DFT results

Ag₃InCl₇ in #8
functional: r2SCAN+rVV10
Ag 4d orbital occupancy per atom: 9.8
barycentre of the filled part of the Ag 4d band referenced to the Fermi energy: -2.52 eV
In 5s orbital occupancy per atom: 0.8
barycentre of the filled part of the In 5s band referenced to the Fermi energy: -7.28 eV
In 5p orbital occupancy per atom: 1.4
Cl 3p orbital occupancy per atom: 5.5